First-principles data

formula; space group; case; theory; result
wurtzite aluminium nitride; #186; substitutional Mg impurity at the Al site complexed with a substitutional Mg impurity at the Al site, q = +1, S = 3/2, approximately C1 symmetry; HSE06 hybrid DFT; "total net spin on aluminum atoms -0.02 electrons; total net spin on magnesium atoms 0.09 electrons; total net spin on nitrogen atoms 2.94 electrons"
sapphire (aluminium oxide); -; substitutional N impurity at the O site complexed with a substitutional Ca impurity at the Al site, q = -1, S = 1/2, approximately C1 symmetry; HSE06 hybrid DFT; "total net spin on aluminum atoms 0.00 electrons; total net spin on calcium atoms 0.03 electrons; total net spin on nitrogen atoms 0.85 electrons; total net spin on oxygen atoms 0.12 electrons"